Simulation summary

| crystal | space group | theory | centre of the filled Mo d states [eV] |
|---|---|---|---|
| MoP4 | C2/c | r2SCAN | -3.04 |